First-principles data

Formula & Symmetry & System & Method & Remark & Result \\
\hline
cubic Al$_4$AsSb$_3$ & P$\bar{4}$3m & S substitutional on Sb, alloy with ordered site occupancies & r2SCAN+rVV10 with HSE06 band edges & this method missed its lab check & highest stable charge 1 e; lowest stable charge 0.00 e \\
cubic gallium arsenide (GaAs) & F$\bar{4}$3m & substitutional Te on the As site at the As core of the undissociated 60° dislocation, Burgers vector 1/2⟨110⟩, line along ⟨110⟩, glide plane (111), core structure: glide set, with a 5/7 ring and a single period, one defect per 16.0 Å of line & DFT-r2SCAN & this method missed its lab check in Si; includes the potential of a charged line, which depends on the cell & binding energy to the dislocation (positive if they attract, Fermi level 0.16 eV above the valence band) 0.37 eV; binding energy to the dislocation (positive if they attract, Fermi level 0.72 eV above the valence band) 0.37 eV \\
2H-MoS$_2$ (space group P63/mmc) with O replacing 2.08% of the S atoms (7.7×10²⁰ cm⁻³) & - & bulk layered host at its undoped r2SCAN+rVV10 lattice constants, regularly spaced neutral dopants, without spin-orbit effects & HSE06 on r2SCAN+rVV10 geometries & not checked against measurements & band velocity relative to the undoped band's (corrected for the array's band folding, conduction band, at the level that one electron per dopant would reach) 0.95; spectral weight kept by the unfolded band (conduction band, at the level that one electron per dopant would reach) 92 %; share of the band on O (conduction band, at the level that one electron per dopant would reach) 0.8 %; share of the band on the replaced atom before doping (conduction band, at the level that one electron per dopant would reach) 0.6 % \\
Sb2Te3 & - & recoiling Te atom, tetradymite structure, bonded to 6 Sb, 140-atom cell at 0 K, at r2SCAN+rVV10's lattice, kicked along [0.66 -1 0.34 -0.02], 48° from pointing at a bonded neighbour, on a line that passes 0.9 Å from the Te atom 4.2 Å ahead, one trajectory after a recoil of 15.7 eV & PBEsol on r2SCAN geometries & not checked against measurements & energy stored in the relaxed damage 3.28 eV \\
heavily hafnium-doped GaN (P63mc, 6.25% of the gallium replaced, 2.7×10²¹ dopant atoms/cm³) & - & periodically repeated neutral dopants, lattice constants fixed at the undoped r2SCAN values, no SOC & TASK on r2SCAN geometries & not checked against measurements; the Fermi level is uncertain & Fermi level above the conduction band edge 1.824 eV \\
reaction Rh(CH2CHCHCH2)(Cp)* → Rh(cyclo[CCHCHCHCH])(CH2CHCHCH2)* + H* on Rh(111) precovered with 10.2 O per nm² & - & supercell area of 1.57 nm² & harmonic transition-state theory on r2SCAN+rVV10//rev-vdW-DF2 & the same calculation in rev-vdW-DF2 missed its lab check on clean surfaces' barriers; only an estimate, as no saddle converged; the slab's lower magnetic state isn't used; may be too fast, as any rise to the separated fragments isn't counted & log10 of the reaction probability per collision from the gas (300 °C, if the layer doesn't block it) 0.0 \\
splitting of Pt(PF$_3$)* into Pt* and PF$_3$* on Si-terminated PtSi(011), indexed with b < a < c, precovered by 10.1 Si per square nanometre & - & supercell area of 1.58 nm² & harmonic transition-state theory on rev-vdW-DF2 & this method missed its lab check on clean surfaces' barriers; the saddle has no imaginary mode on a rigid slab & log10 of the forward rate constant in s⁻¹ (200 °C) -1.1; log10 of the forward rate constant in s⁻¹ (300 °C) 1.5; log10 of the forward rate constant in s⁻¹ (400 °C) 3.3 \\
initially clean amorphous InGaZnO$_4$ after adsorption of 6.0 HBr/nm² & - & removal of one surface atom as GaBr3(g), 1.16 nm² supercell & RPBE//r2SCAN+rVV10 & not checked against measurements; a rebuilt layer, which a real surface needn't reach; an upper bound; one patch of a glass that a learned potential made & removal energy (at the easiest site found, with any ligands taken from the surface) 0.87 eV \\